crystal	space group	functional	isotropic aggregate V_P [km s⁻¹]	polycrystalline shear wave velocity [km s⁻¹]	Debye temperature from elastic constants [K]
As3Ga3In2N2	C2, monoclinic	PET-MAD-S 1.6 (machine-learned potential)	5.031	2.824	348.6
ordered Al0.75Ga0.25As0.75Sb0.25	Pm, monoclinic	PET-MAD-S 1.6 (machine-learned potential)	5.133	2.946	335.8